Simulation summary

[HSE06 hybrid DFT] w-AlN, V_Al–Ge_Al, charge +1, spin 3/2, about Cs symmetry, nucleus: N with 3 Al at 1.88 Å, 3.48 Å from the atom with the most spin: PAW-sphere p spin population of the atom = 0.509 electrons
[r2SCAN+rVV10] amorphous Si2N2O surface bearing 1.7 NH2 groups, 3.4 OH groups and 3.4 NH groups per square nanometer, etch step (*NH)2(*O)SiF + HCl(g) → (*NH)(*O)SiClF + *NH2 (HCl breaking the Si-N back bond), at the Si initially coordinated to one F (1.59 Å), one O (1.64 Å) and two N (1.69, 1.71 Å), cleavage of its 1.71 Å bond, 1.18 nm² surface cell (remark: a proton is already shared or passed in the adsorbed state; one patch of a glass that a learned potential made; one site of one small amorphous model; the saddle covers only a later part of the step; the surface is metastable, as it has a lower form): zero-point energy term ΔZPE in the reaction barrier from the adsorbed state = 0.04 eV
[HSE06 on r2SCAN geometries] amorphous indium zinc oxide with an atomic In:Zn ratio of 1:1, In atom (bonded to 4 O at 2.03 to 2.13 Å), quenched structure 6, no defects (remark: such values missed their lab check, which had only other elements; a learned potential made the glass): ¹¹⁵In NQCC (C_Q) = -342 MHz
[rev-vdW-DF2] the reaction Ru(CH2CHCH2)2(cod)* + O* → Ru(CH2CHCH2)(CH2CHCH)(cod)* + OH* on Ru(0001) precovered with 7.5 O per nm², 1.59 nm² cell, cod: 1,5-cyclooctadiene (remark: this method missed its lab check on clean surfaces' barriers; the clean surface's cell may differ in width): TS energy shift, covered minus clean surface, gas-referenced = 0.85 eV